According to TASK, GaN2Sc in R-3m has an orientationally averaged effective hole mass (harmonic average) of 0.654 m0.
Experiment gives CsF (NaCl structure, Fm-3m) at ambient pressure a shear modulus of 9.61 GPa (polycrystal, 298 K, Voigt-Reuss-Hill average of single-crystal constants, from single-crystal elastic constants), a Young's modulus of 25.41 GPa (polycrystal, 298 K, Voigt-Reuss-Hill average of single-crystal constants, from single-crystal elastic constants), a C11 of 44.06 GPa and a C12 of 13.8 GPa (single crystal, 298 K, adiabatic, ultrasonic). At the PBE level, rock salt CsF (at a pressure of 1 GPa) shows an orientationally averaged effective hole mass (harmonic average) of 1.991 m0, a Voigt–Reuss–Hill shear modulus of 10.39 GPa, a Hill-averaged Young's modulus of 27.51 GPa, a stiffness matrix element C11 of 48.06 GPa and a stiffness matrix element C12 of 14.94 GPa.
At the PBEsol level, I4K3Li in Pm-3m shows an orientationally averaged effective hole mass (harmonic average) of 0.893 m0, a Voigt–Reuss–Hill shear modulus of 6.80 GPa, a Hill-averaged Young's modulus of 17.49 GPa, an ω_max(Γ) of the simulation cell of 128.8 1/cm, a ν_VRH of 0.286 and a longitudinal sound speed in the polycrystalline material of 2.620 km/s.
In experiments on GaP (phase not stated), the hole mass is 0.6 m_e (4 K). According to PBE, wurtzite GaP in P6_3mc has an orientationally averaged effective hole mass (harmonic average) of 0.266 m0.
At the rSCAN level, GaAl2P2Sb in I-4m2 (on the lattice of GaAl2P2As) (remark: doubtful) shows an orientationally averaged effective hole mass (harmonic average) of 0.265 m0.
At the PBEsol level, hexagonal La2O2S in P-3m1 (+0.8% biaxial strain in the (0001) plane) shows an orientationally averaged effective hole mass (harmonic average) of 1.664 m0, a strain-induced change in total energy of 1.413 meV/atom and an average in-plane stress (tensile positive) of 1.467 GPa.
According to PBEsol, CNNaO in R3m has an orientationally averaged effective hole mass (harmonic average) of 2.434 m0.
According to MS2, MgO3Zn2 in I4/mmm (remark: doubtful) has an orientationally averaged effective hole mass (harmonic average) of 0.820 m0.
According to PBE, defect chalcopyrite Ga2S4Zn has an orientationally averaged effective hole mass (harmonic average) of 0.473 m0.
According to r2SCAN+D3(BJ), AlGaO3 in R3m (under biaxial strain of +0.5% in the (0001) plane) has an orientationally averaged effective hole mass (harmonic average) of 0.859 m0, a strain-induced change in total energy of 0.219 meV/atom and an average in-plane stress (tensile positive) of -0.455 GPa.
According to r2SCAN, CsCl-type IRb in Pm-3m has an orientationally averaged effective hole mass (harmonic average) of 0.930 m0.
According to AM05, ScAuO2 in P63/mmc (on the lattice of ScAgO2) has an orientationally averaged effective hole mass (harmonic average) of 0.684 m0.
According to PBE, BaCu2Se2 in I4/mmm has an orientationally averaged effective hole mass (harmonic average) of 0.292 m0.
According to PBE, MgZnSe2 in P3m1 (-1.5% biaxial strain in the (0001) plane, other dimensions held) has an orientationally averaged effective hole mass (harmonic average) of 0.352 m0.
In the lab, unstrained SiC (3C, F-43m) shows a hole mass of 0.45 m_e. At the PBE level, 3C-SiC in F-43m (+2% uniaxial strain along [001], other dimensions held) (remark: doubtful) shows an orientationally averaged effective hole mass (harmonic average) of 0.484 m0.
According to TPSS, BGaNP in P3m1 has an orientationally averaged effective hole mass (harmonic average) of 0.391 m0.